crystal & symmetry & system & theory & remark & enthalpy of formation [eV/atom] \\
\hline
GaIn2PSb2 & Imm2, orthorhombic & - & PBE+D3 & doubtful: it includes the strain energy of another functional's geometry & -0.1 \\
Pt2In3Sn & R3m & - & PET-MAD-S 1.6 (machine-learned potential) & - & -0.6 \\
BAlAs2 & P3m1, trigonal & - & PET-OMat-S (machine-learned potential) & - & 0.0 \\
ReSTe & P-6m2 & - & PBE+D3(BJ) & - & -0.1 \\
AlAg3 & I4/mmm, tetragonal & - & DFT-PBEsol & - & -0.1 \\
NbYO4 & P2_1/c, monoclinic & - & DFT-PBEsol & doubtful: it includes the strain energy of another functional's geometry & -3.1 \\
GaCsF4 & I-4m2, tetragonal & - & DFT-PBEsol & - & -2.7 \\
GaIn2P3 & P3m1, trigonal & - & SCAN & doubtful: it includes the strain energy of another functional's geometry & -0.3 \\
PbGeSi4N8 & Pm, monoclinic & - & DFT-PBEsol & - & -0.6 \\
CdGaAlS4 & - & free-standing 2D crystal & DFT-PBE & - & -0.6 \\
Cd3SiO5 & P4/nmm & - & RPBE & doubtful: it includes the strain energy of another functional's geometry & -1.5 \\
Pb2GeSn & P3m1 & - & PET-MAD-S 1.6 (machine-learned potential) & - & 0.2 \\